Formula & Symmetry & Case & Functional & Result \\
\hline
ZrSSe & P6$_{3}$mc & at the lattice parameters of SnSSe & TASK & hole effective mass (harmonic mean over directions) 0.463 m_e \\
Nb$_{6}$Mg$_{3}$O$_{11}$ & P-3m1 & -2.25% biaxial strain parallel to (0001) & MACE-MPA-0 (machine-learned potential) & E(ε) − E(0) 11.00 meV per atom; mean in-plane stress σ$_{∥}$ (positive = tensile) -6.678 GPa \\